DFT results

| crystal | space group | system | theory | result |
|---|---|---|---|---|
| NbWO₄ | No. 14 | pressurized to 4 GPa | PW91 | average DOS within approximately ±0.4 eV of the Fermi level 0.920 states/eV per atom |
| hexagonal Mo₅Si₃ | - | uniaxial strain ε = -1% along [0001] | GGA-PBE | average DOS within approximately ±0.4 eV of the Fermi level 0.821 states/eV per atom; E_strain 1.725 meV per atom; stress along the uniaxial loading direction (positive for tension) -3.403 GPa |
| AlB₃N₄ | No. 187 | pressurized to 2 GPa | r²SCAN | average DOS within approximately ±0.4 eV of the Fermi level 0.131 states/eV per atom |
| PtSn4 | Ccce | - | revTPSS | average DOS within approximately ±0.4 eV of the Fermi level 0.335 states/eV per atom |